Computed values

crystal & space group & system & method & remark & VBM depth below vacuum [eV] \\
\hline
Ca$_{2}$K$_{2}$Si$_{2}$O$_{7}$ & P$\bar{3}$1m & (10$\bar{1}$0) surface plane & r2SCAN & - & 3.98 \\
GeSiTe3 & P-1 & (001) surface & r2SCAN & - & 5.55 \\
ordered Ga$_{0.5}$Al$_{0.5}$I$_{2}$ & Pnna & (001) surface plane & r2SCAN & - & 6.44 \\
EuLi$_{2}$SiTe$_{4}$ & I$\bar{4}$2m & (100) surface plane & r2SCAN & - & 4.68 \\
anti-Ruddlesden-Popper Ca$_{4}$P$_{2}$O & - & (001) surface plane & r2SCAN+rVV10 & - & 3.54 \\
potassium heptafluoroprotactinate(V) & C2/c & (001) surface plane & r2SCAN & - & 9.41 \\
2H-NbLiSe$_{2}$ & P6$_{3}$/mmc & (0001) surface plane & r2SCAN+rVV10 & - & 2.27 \\
Zn3SeS2 & Cc & (010) surface & r2SCAN+rVV10 & - & 6.21 \\
LuAlO3 & Pnma & (121) surface & r2SCAN & - & 6.62 \\
IrSbTe & P2$_{1}$3 & (100) surface plane & r2SCAN & - & 4.98 \\
tetragonal copper(I) sulfide & - & (102) surface plane & r2SCAN & - & 4.58 \\
WSm$_{3}$O$_{6}$Cl$_{3}$ & P6$_{3}$/m & (10$\bar{1}$0) surface plane & r2SCAN & 4f levels left out & 6.96 \\
lithium zinc germanate & Pc & (010) surface plane & r2SCAN+rVV10 & - & 6.47 \\
cubic lutetium oxide & - & (111) surface plane & r2SCAN & - & 5.68 \\
perovskite GaLuO$_{3}$ & - & (112) surface plane & r2SCAN & - & 6.57 \\
Ga2SbP & I-42d & (110) surface & r2SCAN+rVV10 & - & 5.10 \\
AlSiO3 & P-31m & (10-10) surface & r2SCAN+rVV10 & - & 6.10 \\
La$_{2}$SeF$_{4}$ & R$\bar{3}$m & (10$\bar{1}$1) surface plane & r2SCAN & - & 5.53 \\
Ba2BiO4 & I4/mmm & (110) surface & r2SCAN & - & 4.78 \\
MoLuO$_{4}$ & P$\bar{1}$ & ($\bar{1}$11) surface plane & r2SCAN & - & 5.42 \\
AlZnAsS & R3m & (11$\bar{2}$0) surface plane & r2SCAN+rVV10 & - & 5.76 \\
SnIn$_{2}$ZnO$_{6}$ & Ibca & (111) surface plane & r2SCAN & - & 6.39 \\
tin sesquioxide & P2$_{1}$/c & (100) surface plane & r2SCAN & - & 5.61 \\
GaGeBr & Cmcm & (010) surface & r2SCAN & - & 4.74 \\
TlSeS & C2 & (001) surface & r2SCAN+rVV10 & - & 4.50 \\
ZnBeTe2 & I-42d & (110) surface & r2SCAN & - & 5.48 \\
GaLaBaO$_{4}$ & P2$_{1}$2$_{1}$2$_{1}$ & (011) surface plane & r2SCAN & - & 5.04 \\
Ga4GeS4 & Pa-3 & (111) surface & r2SCAN & - & 6.03 \\
ordered AgIn$_{0.5}$Al$_{0.5}$O$_{2}$ & P$\bar{3}$m1 & (10$\bar{1}$0) surface plane & r2SCAN & - & 5.51 \\
Ti$_{2}$ErNaO$_{6}$ & Pmc2$_{1}$ & (100) surface plane & r2SCAN+rVV10 & 4f levels left out & 5.81 \\
Ba$_{2}$GeAs$_{2}$ & P2$_{1}$/c & (11$\bar{1}$) surface plane & r2SCAN & - & 3.05 \\
FeBi$_{3}$O$_{7}$ & P2$_{1}$ & (10$\bar{2}$) surface plane & r2SCAN+U & - & 5.33 \\